Relaxed structures from a DFT study of the aqueous equilibrium [TiO(C3H4O4)(H2O)4]²⁺ ⇌ [TiO(C3H3O4)(H2O)3]⁺ + H2O + H⁺; ligand, in any protonation state: malonate

They can include metastable forms and fragments. Learned potentials proposed many of the starting structures.

A dissolved species (3 C, 11 H, 9 O and 1 Ti atoms, charge +1, singlet), relaxed in B3LYP-D4 in a continuum of water:
24
pbc="F F F"
Ti 1.616 0.532 -0.469
O -0.241 -0.03 -0.912
C -1.437 0.446 -0.803
O -1.696 1.657 -0.863
C -2.527 -0.579 -0.579
C -2.407 -1.279 0.756
O -3.38 -2.16 0.941
O -1.544 -1.074 1.596
H -2.475 -1.35 -1.365
H -3.52 -0.111 -0.635
O 2.286 0.214 -2.104
O 0.727 0.415 1.473
O 0.802 2.414 -0.791
O 3.01 1.338 0.33
O 2.087 -1.473 0.001
H -3.288 -2.585 1.816
H 1.925 -0.37 -2.791
H 1.273 0.331 2.27
H -0.086 -0.138 1.589
H -0.2 2.376 -0.842
H 1.062 3.144 -0.206
H 3.042 1.917 1.109
H 2.129 -1.748 0.933
H 2.841 -1.886 -0.454

A dissolved species (3 C, 11 H, 9 O and 1 Ti atoms, charge +1, singlet), relaxed in B3LYP-D4 in a continuum of water:
24
pbc="F F F"
Ti -1.266 -0.96 -1.269
O 0.828 -0.509 -0.038
C 0.88 -0.438 1.193
O 0.124 -1.152 1.982
C 1.766 0.568 1.877
C 1.139 1.945 1.786
O 1.868 2.865 2.398
O 0.087 2.2 1.221
H 2.746 0.607 1.377
H 1.925 0.322 2.937
O -1.776 0.841 -0.313
O -1.56 -2.008 0.279
O -0.092 0.297 -2.589
O -2.593 -1.101 -2.205
O -0.103 -2.499 -2.144
H -0.575 -1.644 1.409
H 1.438 3.74 2.323
H -2.277 1.5 -0.82
H -1.105 1.33 0.225
H -2.398 -2.459 0.464
H 0.709 0.683 -2.196
H -0.559 1.027 -3.03
H 0.016 -2.491 -3.109
H 0.775 -2.665 -1.759

A dissolved species (3 C, 9 H, 8 O and 1 Ti atoms, charge +1, singlet), relaxed in B3LYP-D4 in a continuum of water:
21
pbc="F F F"
Ti 0.824 0.002 -0.044
O -0.199 -1.465 0.559
C -1.371 -1.625 1.14
O -1.759 -2.723 1.506
C -2.227 -0.382 1.289
C -1.502 0.92 1.574
O -0.332 1.083 0.987
O -1.987 1.787 2.282
H -2.733 -0.241 0.315
H -3.001 -0.551 2.046
O 1.737 -1.187 -1.516
O -0.467 0.271 -1.704
O 2.28 -0.133 0.951
O 1.69 1.73 -0.899
H 3.229 0.036 0.825
H -1.269 0.803 -1.564
H 1.212 -1.708 -2.149
H 1.137 2.382 -1.363
H -0.12 0.506 -2.582
H 2.355 2.226 -0.392
H 2.502 -1.73 -1.262

A dissolved species (3 C, 9 H, 8 O and 1 Ti atoms, charge +1, singlet), relaxed in B3LYP-D4 in a continuum of water:
21
pbc="F F F"
Ti 0.214 -1.084 -0.883
O -0.557 0.993 -0.056
C -0.218 1.52 1.001
O -0.646 2.716 1.35
C 0.675 0.879 2.026
C 1.828 0.05 1.465
O 1.565 -0.761 0.481
O 2.941 0.13 1.974
H 0.032 0.183 2.596
H 1.056 1.63 2.726
O 0.63 -2.523 -1.521
O -1.094 -1.822 0.584
O -1.481 -0.74 -2.087
O 1.261 0.158 -2.206
H -1.694 -1.207 1.04
H -1.254 3.07 0.671
H 1.353 -0.101 -3.139
H -1.596 -2.635 0.41
H -2.132 -0.068 -1.82
H 1.096 1.117 -2.19
H -1.98 -1.504 -2.423

A dissolved species with 12 outer waters (3 C, 35 H, 21 O and 1 Ti atoms, charge +1, singlet), relaxed in B3LYP-D4 in a continuum of water:
60
pbc="F F F"
Ti 0.712 0.67 -1.142
O -1.287 0.171 -1.497
C -2.407 0.675 -1.123
O -2.597 1.9 -0.99
C -3.518 -0.317 -0.84
C -3.081 -1.411 0.11
O -3.721 -2.537 -0.046
O -2.221 -1.225 0.976
H -3.854 -0.766 -1.786
H -4.38 0.197 -0.388
O 1.132 0.475 -2.853
O -0.068 0.488 0.838
O -0.036 2.603 -1.163
O 2.264 1.302 -0.475
O 1.092 -1.34 -0.845
H -3.43 -3.274 0.607
H 1.037 -0.292 -3.497
H 0.517 0.383 1.631
H -0.844 -0.105 0.962
H -1.03 2.559 -1.191
H 0.176 3.149 -0.344
H 2.416 1.76 0.406
H 1.268 -1.681 0.076
H 1.781 -1.75 -1.439
O -3.054 -4.48 1.527
H -2.205 -4.199 1.941
H -2.844 -5.274 1.01
O 0.973 -1.727 -4.295
H 1.721 -2.094 -3.778
H 0.16 -2.057 -3.84
O 1.59 0.057 2.931
H 1.763 -0.854 2.592
H 1.153 -0.056 3.789
O 1.596 -2.32 1.602
H 0.746 -2.702 1.944
H 2.242 -3.042 1.614
O 3.033 -2.224 -2.45
H 3.631 -1.453 -2.261
H 3.521 -3.019 -2.19
O -1.349 -2.287 -2.9
H -1.247 -3.01 -2.262
H -1.326 -1.471 -2.355
O 4.366 0.064 -1.832
H 3.691 0.543 -1.295
H 5.142 -0.012 -1.258
O 0.451 6.632 0.968
H 0.643 7.051 1.822
H -0.365 7.061 0.665
O -2.295 3.023 1.665
H -2.494 2.612 0.8
H -2.299 2.283 2.292
O 2.505 2.497 1.882
H 1.685 3.031 1.756
H 2.23 1.715 2.404
O 0.265 3.893 1.112
H -0.638 3.645 1.43
H 0.294 4.88 1.085
O -0.871 -3.081 2.469
H -1.377 -2.369 2.009
H -0.957 -2.889 3.416

A dissolved species with 12 outer waters (3 C, 35 H, 21 O and 1 Ti atoms, charge +1, singlet), relaxed in B3LYP-D4 in a continuum of water:
60
pbc="F F F"
Ti -0.185 1.147 -0.367
O -2.045 0.481 -0.552
C -3.239 0.836 -0.209
O -3.617 2.015 -0.17
C -4.169 -0.308 0.14
C -3.555 -1.292 1.111
O -4.094 -2.48 1.056
O -2.66 -0.984 1.902
H -4.444 -0.838 -0.785
H -5.097 0.079 0.588
O 0.201 0.789 -2.086
O -0.768 1.004 1.734
O -1.165 2.96 -0.561
O 1.248 2.168 0.127
O 0.62 -0.668 0.139
H -3.699 -3.147 1.73
H -0.222 0.025 -2.588
H -0.032 0.687 2.303
H -1.496 0.349 1.865
H -2.143 2.915 -0.401
H -0.749 3.788 -0.207
H 1.191 3.128 0.343
H 0.958 -0.753 1.071
H 1.303 -1.067 -0.488
O 3.415 1.086 1.383
H 3.958 1.791 1.767
H 2.686 1.542 0.889
O 1.499 5.272 -2.29
H 1.526 4.37 -2.699
H 2.41 5.599 -2.339
O 2.411 -1.735 -1.433
H 3.276 -1.408 -1.059
H 2.36 -1.385 -2.336
O 1.515 2.79 -3.473
H 2.421 2.478 -3.616
H 1.068 2.06 -2.986
O -3.105 -4.282 2.618
H -3.578 -4.366 3.461
H -2.217 -3.909 2.848
O -0.81 -2.851 2.877
H -0.542 -2.611 3.776
H -1.379 -2.11 2.576
O -1.175 -2.75 -0.914
H -0.401 -3.358 -0.978
H -0.844 -2.025 -0.354
O -0.984 -1.281 -3.224
H -1.081 -1.879 -2.437
H -0.43 -1.771 -3.85
O 0.562 4.811 0.184
H 0.549 5.579 0.773
H 0.94 5.106 -0.689
O 4.619 -0.722 -0.3
H 4.246 -0.065 0.337
H 5.106 -1.36 0.244
O 1.474 -0.335 2.64
H 2.306 0.144 2.41
H 1.695 -0.988 3.32
O 1.169 -4.21 -1.188
H 1.731 -3.404 -1.252
H 1.462 -4.658 -0.38

A dissolved species with 12 outer waters (3 C, 33 H, 20 O and 1 Ti atoms, charge +1, singlet), relaxed in B3LYP-D4 in a continuum of water:
57
pbc="F F F"
Ti 0.049 -0.974 1.199
O 0.08 1.411 2.016
C -0.099 1.702 3.202
O -0.608 2.841 3.583
C 0.215 0.772 4.346
C 1.129 -0.396 4.017
O 0.806 -1.125 2.986
O 2.094 -0.656 4.731
H -0.755 0.355 4.675
H 0.616 1.352 5.187
O -0.12 -2.532 0.723
O -1.927 -0.755 1.912
O -0.723 0.071 -0.454
O 1.878 -0.628 0.369
H -2.286 0.146 1.724
H -1.01 3.368 2.804
H 1.905 -0.79 -0.621
H -2.516 -1.373 1.381
H -1.409 0.739 -0.19
H 2.386 0.233 0.507
H -1.165 -0.546 -1.108
O 1.886 -0.903 -2.273
H 1.308 -0.181 -2.567
H 1.391 -1.733 -2.514
O 0.465 -4.294 -5.255
H 1.081 -3.863 -5.868
H -0.388 -4.281 -5.717
O -2.643 1.608 0.697
H -2.421 2.514 1.021
H -3.521 1.673 0.292
O -3.3 -2.352 0.3
H -4.226 -2.103 0.156
H -2.85 -2.193 -0.562
O -1.877 4.066 1.699
H -2.566 4.639 2.068
H -1.361 4.622 1.049
O -1.853 -1.733 -2.027
H -2.336 -1.43 -2.81
H -1.089 -2.275 -2.366
O -0.305 5.333 -0.053
H 0.176 4.487 -0.235
H -0.745 5.562 -0.886
O 0.802 -4.704 -0.638
H 0.175 -5.437 -0.546
H 0.451 -3.99 -0.054
O 0.861 2.871 -0.209
H 0.473 2.442 0.586
H 0.516 2.349 -0.95
O 3.276 1.587 0.376
H 3.732 1.33 -0.46
H 2.541 2.179 0.101
O 0.368 -3.072 -2.787
H 0.54 -3.768 -2.105
H 0.406 -3.515 -3.668
O 4.357 0.451 -1.917
H 3.581 -0.091 -2.17
H 4.554 0.99 -2.698

A dissolved species with 12 outer waters (3 C, 33 H, 20 O and 1 Ti atoms, charge +1, singlet), relaxed in B3LYP-D4 in a continuum of water:
57
pbc="F F F"
Ti 1.298 -0.338 0.003
O 0.229 1.353 0.974
C 0.675 2.292 1.641
O -0.048 3.343 1.905
C 2.066 2.287 2.207
C 3.146 1.785 1.246
O 2.869 0.77 0.49
O 4.251 2.328 1.249
H 2.053 1.58 3.057
H 2.336 3.276 2.592
O 2.063 -1.584 -0.79
O 1.242 -1.103 1.892
O -0.651 -0.987 -0.225
O 0.916 0.884 -1.598
H 0.392 -0.934 2.41
H -0.963 3.258 1.436
H 1.01 0.544 -2.534
H 1.451 -2.079 2.033
H -1.383 -0.505 0.25
H 0.067 1.406 -1.586
H -0.85 -1.965 -0.176
O 1.514 -4.21 -0.4
H 1.95 -4.831 -1.001
H 1.811 -3.302 -0.659
O -2.583 0.304 1.142
H -2.555 1.28 0.992
H -3.505 0.036 1.011
O -2.246 3.007 0.612
H -2.96 3.692 0.663
H -1.974 2.935 -0.331
O 1.189 0.098 -4.12
H 1.982 -0.481 -3.961
H 0.48 -0.509 -4.385
O -0.032 2.744 -4.248
H -0.486 2.863 -5.097
H 0.451 1.897 -4.334
O -1.045 -0.885 3.174
H -1.253 -1.843 3.089
H -1.651 -0.435 2.545
O -1.37 2.255 -1.92
H -1.031 2.552 -2.803
H -2.037 1.58 -2.122
O -1.099 -3.603 -0.043
H -1.728 -3.994 -0.669
H -0.209 -3.979 -0.265
O 1.576 -3.683 2.328
H 0.639 -3.825 2.59
H 1.632 -4.043 1.415
O 3.268 -1.409 -3.27
H 3.365 -2.297 -3.646
H 2.893 -1.549 -2.367
O -1.212 -3.621 2.699
H -1.802 -4.277 3.098
H -1.327 -3.706 1.722
O -4.231 4.853 0.867
H -3.896 5.707 1.186
H -4.684 5.065 0.035
